First-principles data

| crystal | space group | system | theory | remark | result |
|---|---|---|---|---|---|
| HfLa2MgO6 | P2_1/c, #14 | at 600 K | DFT (r2SCAN) | - | median free path (heat carriers) 25 nm; median speed (heat carriers) 2.9 km/s; median lifetime (heat carriers) 6.9 ps |
| diplatinum silicide (Pt2Si) | P-62m, #189 | - | r2SCAN+SOC | The undoped crystal's own electrons and holes change the coefficient by 10 μV/K or more up to 10²¹ per cm³ at 300 K, up to 10²¹ at 600 K and up to 10²¹ at 900 K, and the second set's often at heavier doping and lower temperature too. Those values hang on the overlap, and on giving electrons and holes the same relaxation time. HSE06 gives these bands no gap | undoped Seebeck coefficient with scattering by density of states (300 K) -3 μV/K; undoped Seebeck coefficient with scattering by density of states (600 K) -6 μV/K; undoped Seebeck coefficient with scattering by density of states (900 K) -15 μV/K |
| Bi3ZrNbO9 | P21 | - | DFT (r2SCAN) | - | volume 14.2 Å³ per atom |
| antiperovskite CInY3 | - | - | HSE06+SOC | - | undoped Seebeck coefficient (300 K) -37 μV/K; undoped Seebeck coefficient (600 K) -32 μV/K; undoped Seebeck coefficient (900 K) -21 μV/K |
| YAsP4 | P21/m | - | DFT (r2SCAN) | - | electronic permittivity 11.9; ionic permittivity 1.88; refractive index 3.44; birefringence 0.203; reflectance below the gap 0.303; electronic polarisability 23.7 Å³ per formula unit |
| WMoTe2Se2 | P-6m2 | at 300 K | r2SCAN+rVV10 | - | lattice thermal conductivity 22 W/(m K); isotopically pure lattice thermal conductivity 24 W/(m K); lattice thermal conductivity in 100 nm grains 11 W/(m K); lattice thermal diffusivity 13 mm²/s; isochoric heat capacity 1.69 MJ/(m³ K); heat capacity weighted anharmonic linewidth percent of frequency 0.34 |
| F7MnSc | P2_1, #4 | - | r2SCAN+U and HSE06 | signs depend on the cell's orientation | piezoelectric strain coefficient (d34) -0.9 pC/N; piezoelectric strain coefficient (d36) -1.8 pC/N |
| AlCaHSi | P3m1, #156 | - | DFT (r2SCAN) | without LO-TO splitting | highest zone-center phonon frequency 1308 cm⁻¹ |
| F6InNb | R-3, #148 | - | DFT (r2SCAN) | - | energy above hull 24 meV/atom; cohesive energy 4.77 eV/atom; density 3.53 g/cm³ |
| BeCdSe2 | Pna2_1, #33 | - | DFT (r2SCAN) | - | elastic constant (C44) 26.8 GPa; elastic constant (C55) 23.4 GPa; elastic constant (C66) 30.3 GPa |
| CaHfO6Y2 | R3, #146 | - | DFT (r2SCAN) | signs depend on the cell's orientation | piezoelectric strain coefficient (d11) -0.9 pC/N; piezoelectric strain coefficient (d14) 1.4 pC/N; piezoelectric strain coefficient (d15) -2.7 pC/N; piezoelectric strain coefficient (d22) -0.3 pC/N; piezoelectric strain coefficient (d31) 0.1 pC/N; piezoelectric strain coefficient (d33) -4.0 pC/N |
| Ag2BeSnSe4 | I-42m | - | HSE06+SOC | - | undoped Seebeck coefficient (a, 600 K) -383 μV/K; undoped Seebeck coefficient (a, 900 K) -272 μV/K; undoped Seebeck coefficient (c, 600 K) -218 μV/K; undoped Seebeck coefficient (c, 900 K) -135 μV/K |
| cinnabar-type mercury(II) selenide | P3_221, #154 | - | r2SCAN+rVV10 | - | rms displacement along one axis at 0 K (Hg) 0.044 Å; rms displacement along one axis at 0 K (Se) 0.046 Å |
| Bi2Pb2Te5 | P-3m1, #164 | - | r2SCAN+rVV10 | without LO-TO splitting | highest zone-center phonon frequency 139 cm⁻¹ |
| BiO8V2Y | I-4m2, #119 | holes | r2SCAN+SOC | - | Seebeck coefficient at 600 K (doping 1e+18 per cm³) 686 μV/K; Seebeck coefficient at 600 K (doping 1e+19 per cm³) 488 μV/K; Seebeck coefficient at 600 K (doping 1e+20 per cm³) 292 μV/K; Seebeck coefficient at 600 K (doping 1e+21 per cm³) 116 μV/K |
| Ge2TeSe | Pm | at 300 K | r2SCAN+rVV10 | - | median free path (heat carriers) 9.1 nm; median speed (heat carriers) 1.6 km/s; median lifetime (heat carriers) 5.5 ps |
| AuO3Sr2 | Immm, #71 | - | DFT (r2SCAN) | has imaginary modes; may be too low, without LO-TO splitting | highest phonon frequency 589 cm-1 |
| AsNaSr | P-62m, #189 | at 600 K | r2SCAN+rVV10 | - | lattice thermal conductivity (a) 1.3 W/(m K); lattice thermal conductivity (b) 1.3 W/(m K); lattice thermal conductivity (c) 1.6 W/(m K) |
| low kalsilite (AlKO4Si) | - | - | DFT (r2SCAN) | signs depend on the cell's orientation | Pockels coefficient (r33) -0.88 pm/V; Pockels coefficient (r41) 0.22 pm/V; Pockels coefficient (r13) 0.03 pm/V; Pockels coefficient (r51) -0.02 pm/V |
| Bi2IO4Sm | P4/mmm, #123 | - | DFT (r2SCAN) | - | rms displacement along one axis at 298 K (Sm) 0.078 Å; rms displacement along one axis at 298 K (Bi) 0.078 Å; rms displacement along one axis at 298 K (O) 0.086 Å; rms displacement along one axis at 298 K (I) 0.118 Å |
| Ca2HfS4 | Cmmm, #65 | at 600 K | DFT (r2SCAN) | - | lattice thermal conductivity (a) 2.2 W/(m K); lattice thermal conductivity (b) 2.0 W/(m K); lattice thermal conductivity (c) 4.2 W/(m K) |
| Au3NbSe2Te2 | Cmm2, #35 | holes | r2SCAN+SOC | The undoped crystal's own electrons and holes change the coefficient by 10 μV/K or more up to 10¹⁸ per cm³ at 900 K, and the second set's often at heavier doping and lower temperature too. Those values hang on the gap, and on giving electrons and holes the same relaxation time. r2SCAN usually makes a gap too narrow. HSE06 gives these bands a gap of 1.46 eV | highest power factor over relaxation time (with a coefficient of at least 100 microvolt per K, 300 K) 2.4 ×10¹⁰ W/(m K² s); highest power factor over relaxation time (with a coefficient of at least 100 microvolt per K, 600 K) 25 ×10¹⁰ W/(m K² s) |
| barium diiodide (BaI2) | P-62m, #189 | electrons | r2SCAN+SOC | - | Seebeck coefficient at 900 K (doping 1e+18 per cm³) -558 μV/K; Seebeck coefficient at 900 K (doping 1e+19 per cm³) -361 μV/K; Seebeck coefficient at 900 K (doping 1e+20 per cm³) -176 μV/K |
| AlGaSb2 | I-42d, #122 | electrons | HSE06+SOC | - | highest power factor over relaxation time (300 K) 23 ×10¹⁰ W/(m K² s); highest power factor over relaxation time (600 K) 71 ×10¹⁰ W/(m K² s); highest power factor over relaxation time (900 K) 130 ×10¹⁰ W/(m K² s) |